ωB97X-D3(BJ) gives the homogeneous gas-phase silylation step WF6 + SiH2Cl2 → W(SiHCl2)F5 + HF a newly formed W–Si bond distance in product 1 of 2.55 angstrom, a Mayer bond order between the newly bonded W and Si atoms in the first product of 0.86, a q_W (Hirshfeld, product 1) of 0.82 e, a length of the new hydrogen–fluorine bond in the second reaction product of 0.93 angstrom and a second-product Mayer bond order for the newly created H–F bond of 0.97.